Calculated properties

Q: What does RPBE give for a single Ag atom adsorbed on Ag(110) (remark: the same calculation in r2SCAN+rVV10 missed its lab check on metal adatoms)?
A: The adatom adsorption energy E_ads (gas-phase atom as zero, negative if bound) is -1.868 eV.

Q: What does PBE0-D3(BJ)/SMD//B3LYP-D4 with 12 explicit outer waters give for [Ba(H₃SiO₄)(H₂O)₈]⁺(aq) = [Ba(H₂SiO₄)(H₂O)₈](aq) + H⁺(aq) (ligand, in any protonation state: silicate) (remark: the same calculation in ωB97M-V/SMD missed its lab check; the method's mean absolute error on like measurements is 2.2 log units)?
A: The pK_a at 25 °C is 8.1.

Task: estimate the RPBE result for Ga at the coincidence interface of Cu(111) with Ta-terminated trigonal Ta2N(0001) (one solute atom per 0.72 nm², matched at 13:9 surface cells, rotated by 13.9°, Ta2N strained by -1.2% and -1.2%) (remark: not checked against measurements; an idealized interface, with no sites tried inside the Ta2N).
Answer: solute segregation energy to the lowest-energy site from a substitutional site in bulk Cu (negative if bound) -0.14 eV

Task: estimate the DFT-r2SCAN result for substitutional nickel on the magnesium site in magnesium monoxide (spin magnetic moments of 2 and 1 μB in charge states 0 and -1, respectively) (remark: from an extrapolated curve; such values missed their lab check).
Answer: E(q = -1, Req of q = 0) − E(q = -1, Req of q = -1) 1.32 eV and Huang–Rhys factor in charge state -1, starting from the geometry of charge state 0 19

Q: What does HSE06 on r2SCAN geometries give for a Ga atom (bonded to 4 O at 1.85 to 1.91 Å) in amorphous In-Ga-Zn oxide (In:Ga:Zn = 1:3:6) (defect-free, quenched sample 5) (remark: such values missed their lab check; a learned potential made the glass)?
A: The NQCC C_Q for Ga-71 is 15.0 MHz.

Q: What does r2SCAN+rVV10 give for perovskite SrZrO3 with 1 Na for Sr and 1 F for O in 8 formula units (lowest arrangement found, stress-free, space group Pm, pseudocubic axes a ≤ b ≤ c) (remark: this method missed its lab check; the cell is polar, so this may be a frozen ferroelectric's response; its force constants are noisier than usual)?
A: The wavenumber of the soft transverse optical phonon polarised along a is 71 cm-1, the wavenumber of the soft transverse optical phonon polarised along b is 215 cm-1, the soft-mode frequency along the c axis is 215 cm-1, the fractional soft-mode contribution to ε_ion along a is 0.10, the soft-mode fraction of the ionic dielectric constant along b is 0.15 and the Δε_soft/ε_ion along c is 0.33.

Q: What does r2SCAN+rVV10 give for P21/c ZrO₂ co-doped with 3.12% Y and 3.12% Gd on the cation sublattice, charge-compensated by vacancies on 1.56% of O sites (zero stress, one Zr₃₀YGdO₆₃ special quasirandom structure (SQS))?
A: The Q_Bader(Y), mean is 2.25 e, the Q_Bader(Zr), mean is 2.68 e, the Q_Bader(Gd), mean is 2.20 e and the Q_Bader(O), mean is -1.35 e.

Q: What does r2SCAN+rVV10//rev-vdW-DF2 give for the reaction Ir(EtCp)(cod)* → Ir(cod)* + (EtCp)* on Ir(211) precovered with 7.7 NH per nm² (1.82 nm² cell, cod: 1,5-cyclooctadiene) (remark: the same calculation in rev-vdW-DF2 missed its lab check on clean surfaces' barriers; the saddle has no imaginary mode on a rigid slab; the clean surface was searched harder than the layer; DFT didn't follow the whole path; it binds differently on the clean surface)?
A: The transition-state destabilisation relative to the clean surface, both energies referenced to the gas (positive = less stable) is 4.42 eV.

Task: estimate the rev-vdW-DF2 result for Si3H8 adsorbed on Si-terminated IrSi(011) (axes b < a < c) precovered with 7.6 Cl per nm² (1.57 nm² cell) (remark: this method missed its lab check on clean surfaces; an adsorbed state may be short-lived; it may split as it lands; it binds differently on the clean surface).
Answer: coverage-induced change in adsorption energy from the clean surface (positive if weaker) 0.22 eV

Task: estimate the r2SCAN+rVV10 result for the reaction Si-H* + Zr(NMe2)4 → Si-NMe2* + ZrH(NMe2)3 (ligand's swap with surface hydrogen) on H-saturated Si(100)-2×1 (two H per dimer, one on each Si) (computational cell spanning 1.18 nm^2) (remark: not checked against measurements).
Answer: Ea (from the adsorbed state) 0.65 eV, TS energy relative to isolated reactants -0.04 eV, reverse activation barrier Ea,r with respect to the adsorbed products 0.58 eV and overall barrier height including desorption, max(Ej − Ei) over all states i and later states j 1.12 eV

Task: estimate the r2SCAN+rVV10 result for a 3-atom Ta cluster on TiN(111), with a full layer of F in the places of the next N (lowest form found, including any reaction with the surface) (remark: this method missed its lab check; it reacts with the surface, and a lower structure may well be missing; an idealized termination).
Answer: cluster binding energy per atom vs. separated adatoms on the surface (positive = bound) 1.70 eV, energy per atom relative to the bulk metal 2.54 eV and Eb = (E_slab + n E_atom − E_cluster/slab)/n 5.77 eV

Q: What does HSE06 (partly with r2SCAN force constants) + T-matrix and Boltzmann transport give for V_N in indium mononitride (defect charge +1, conc. 1E20 cm-3, w/o free-carrier scattering, directional avg.) (remark: the same calculation in r2SCAN missed its lab check on dopants that give free carriers; the defect's scattering is probably a little low; a lower structure may have been missed; this charge state may not be the stable one)?
A: The kL (T = 200 K) is 60.3 W/(m·K), the kL (T = 400 K) is 36.0 W/(m·K) and the kL (T = 600 K) is 26.5 W/(m·K).

Task: estimate the PBEsol on r2SCAN geometries result for Nb migration by the interstitial mechanism in HfB2 (P6/mmm) (remark: not checked against measurements).
Answer: barrier to migration parallel to the (001) plane 1.50 eV, Em (3D) 1.72 eV, energy of the true interstitial relative to the lowest-energy configuration, in which it occupies a host site 0.65 eV and activation energy for migration as a true interstitial, with no stop on a host atom's site 0.85 eV

Task: estimate the rev-vdW-DF2 result for N₂H₄ adsorbed on Ru(0001) precovered with 2,3-dimethylbutadiene at 1.3 molecules per nm² (1.59 nm² cell, dmbd: 2,3-dimethylbutadiene).
Answer: d(N_ads–Ru_surf), shortest 2.19 Å, internal N-H bond length of the adsorbate 1.03 Å and internal N-N bond length of the adsorbate 1.47 Å

Task: estimate the r2SCAN+rVV10 result for the etch step (*Si)2(*SiH)Ge(OH) + H2O(g) + H2O(g) → (*Si)2Ge(OH)2 + *SiH2 + H2O(g) (H2O breaking the Ge-Si dimer bond, with a second H2O as the proton's relay) on H-terminated Si₀.₅Ge₀.₅(100)-(2×1) with one H per dimer atom (Ge site with initial bond lengths Ge-O 1.81 Å and Ge-Si 2.40, 2.41, 2.46 Å, breaking the 2.46 Å bond, 1.22 nm² cell) (remark: one random arrangement of the alloy; the saddle may be that of another motion; so low a frequency is only rough).
Answer: lower bound on the magnitude of the TS imaginary frequency 80 cm-1

Task: estimate the LAK on r2SCAN geometries result for a Zn atom (bonded to 4 O; 3.92 Å from the defect) at an O vacancy holding one H (charge -1; as H on metal; the missing O was bonded to 3 In and 1 Zn; nearest metals Zn at 1.7 Å, In at 1.9 Å, In at 2.7 Å, Zn at 3.1 Å and In at 3.2 Å) in amorphous oxide with a metal composition of In:Ga:Zn = 5:1:6 (remark: such values missed their lab check; a learned potential made the glass; metals trap two of the electrons, and in HSE06 such forms are almost never as stable as charge +1; the sign means little, as η is near 1).
Answer: zinc-67 quadrupolar coupling C_Q -12.7 MHz